Computed values

CuPt-type In0.5Ga0.5P by HSE -> formation energy from the elements -0.39 eV/atom
TiVC2 (#141) by r²SCAN -> formation energy from the elements -0.76 eV/atom